Formula  Space group  Case  Method  Remark  Result  observed
Zr2S3  P-31c, trigonal  neutral Zr interstitial, 40-atom cell, Zr-rich  HSE  doubtful: it includes the strain energy of another functional's geometry  ΔEf -0.56 eV  -
K2Ag2ZrTe4  C222, orthorhombic  -  HSE  -  ΔEf -0.90 eV atom⁻¹  -
La6P3As2Bi  P-1, triclinic  neutral As-site vacancy, 36-atom cell  HSE  doubtful: a hybrid seldom loses a moment, so this one has probably kept a false state from its start  computed E_gap (HOMO-LUMO) 0.000 eV; net spin magnetic moment per cell 0.000 μ_B; largest local magnetic moment (spin contribution) 0.000 μ_B  -
CaGdLi2Pb2  C2/m  -  GGA-PBEsol  -  near-Fermi-level density of states (DOS, window half-width ≈ 0.4 eV) 0.538 states/eV per atom; near-EF spin polarization -23.30 %; largest local magnetic moment (spin contribution) 7.019 μ_B  -
Ru4Ni3  -  (100) film, about 8 Å thick ({221} on the underlying cubic axes), with Rh for the outermost Ru  HSE  -  WF 4.67 eV  -
RbKNaSb  F-43m, cubic  Sn-for-Sb substitution, 1 in 8  DFT-LDA  doubtful: it includes the strain energy of another functional's geometry  energy of substitution 1.70 eV  -
huanzalaite (MgWO4)  -  P-for-O substitution (next to 1 W), 1 in 16  GGA-PBEsol  -  energy of substitution 6.87 eV  -
Sb4Te3  R-3m, rhombohedral  Se-for-Te substitution (3-fold site), 1 in 12  BEEF-vdW  -  energy of substitution -0.15 eV  -
zinc-blende SiGe  F-43m  Na substituting for Si, 1 in 27  CAM-B3LYP  -  largest local magnetic moment (spin contribution) 0.113 μ_B  -
(100) SrZnRhSn2 surface  P4/nmm, tetragonal  6.9 Å film  WC  doubtful  near-Fermi-level density of states (DOS, window half-width ≈ 0.2 eV) 0.581 states/eV per atom  -
Mo2C  R-3m  (11-20) surface, 10.4 Å film  HSE  -  computed band gap 0.00 eV  bulk MoC0.5 (alloy, β, hexagonal, P63/mmc): band gap 0 eV (a metal, no gap)
CsTlO2  C2/m, monoclinic  -  GGA-PBEsol  -  bulk modulus 79 GPa  -